Computed values

With r2SCAN on HSE06 geometries, we obtain for zinc substituting for tin in rutile tin dioxide (#136) (charge -1, spin 1/2, about Cs symmetry, nucleus: Sn with 6 O at 2.06 to 2.07 Å, 3.72 Å from the atom with the most spin) (remark: the isotropic part lacks core polarization) an isotropic ¹¹⁹Sn hyperfine coupling a of 15.1 MHz and an axial ¹¹⁹Sn hyperfine coupling b (A∥ = a + 2b) of -0.41 MHz.